{"compound": "unsupported 6-cation-layer (010) slab cleaved from ferroelectric o-ZrO₂ (Pca21)", "system": "polar axis c, with 2 HF taken up on each face per 27 Å² cell", "method": "HSE06 on r2SCAN+rVV10 geometries", "remark": "not checked against measurements; the bare film is only metastable; sensitive to the arrangement of H", "ΔIP vs. bare film (bulk VBM reference, mean of both surfaces) [eV]": 0.36}
{"compound": "gaseous MoO(NMe2)", "system": "name: (dimethylamido)oxomolybdenum", "method": "binary-encounter-Bethe (BEB) theory on G0W0 levels//ωB97X-D3(BJ)", "remark": "not checked against measurements", "50 eV total electron ionisation (EI) cross-section [Å²]": 14.9, "70 eV total electron ionisation (EI) cross-section [Å²]": 15.7, "100 eV total electron ionisation (EI) cross-section [Å²]": 15.4, "200 eV total electron ionisation (EI) cross-section [Å²]": 12.4, "500 eV total electron ionisation (EI) cross-section [Å²]": 7.35, "1000 eV total electron ionisation (EI) cross-section [Å²]": 4.48}